Formula  System  Functional  Remark  Result
low-density a-InGaZnO₄ model with ρ = 5.24 g·cm⁻³  O atom (bonded to 1 In, 1 Ga and 2 Zn; 2.36 Å from the defect) at an O vacancy (charge 0; the missing O was bonded to 2 Ga and 1 Zn; nearest metals Ga at 1.5 Å, Ga at 1.6 Å, Zn at 1.9 Å, Zn at 3.1 Å and Ga at 3.7 Å)  HSE06 on r2SCAN geometries  such values missed their lab check; a learned potential made the glass  nuclear quadrupole coupling constant C_Q of ¹⁷O 3.39 MHz
amorphous Ga₂O₃ (a-Ga₂O₃)  O atom (bonded to 3 Ga; 3.03 Å from the defect) at an O vacancy holding one H (charge +1; as H on metal; the missing O was bonded to 3 Ga; nearest metals Ga at 1.7 Å, Ga at 2.5 Å, Ga at 2.6 Å, Ga at 3.6 Å and Ga at 3.6 Å)  LAK on r2SCAN geometries  such values missed their lab check; a learned potential made the glass; includes a lasting rearrangement of the glass  nuclear quadrupole coupling constant C_Q of ¹⁷O 5.12 MHz
a-InGaZnO (In:Ga:Zn = 1:3:6)  O atom (bonded to 2 Ga and 1 Zn; 2.77 Å from the defect) at interstitial H (charge +1; as a hydroxyl; nearest metals Ga at 2.3 Å, Zn at 2.5 Å, In at 2.6 Å, In at 2.9 Å and Ga at 2.9 Å)  r²SCAN  such values missed their lab check; a learned potential made the glass  nuclear quadrupole coupling constant C_Q of ¹⁷O 5.68 MHz; asymmetry η_Q of the quadrupole coupling tensor 0.18
a-InGaZnO (In:Ga:Zn = 1:1:2)  O atom (bonded to 1 In, 2 Ga and 1 Zn; to 1 In and 2 Ga without the defect; 3.32 Å from the defect) at an O vacancy (charge 0; the missing O was bonded to 1 In, 1 Ga and 2 Zn; nearest metals In at 1.5 Å, Zn at 2.2 Å, Zn at 2.3 Å, Ga at 2.7 Å and Zn at 3.5 Å)  LAK on r2SCAN geometries  such values missed their lab check; a learned potential made the glass  nuclear quadrupole coupling constant C_Q of ¹⁷O 2.96 MHz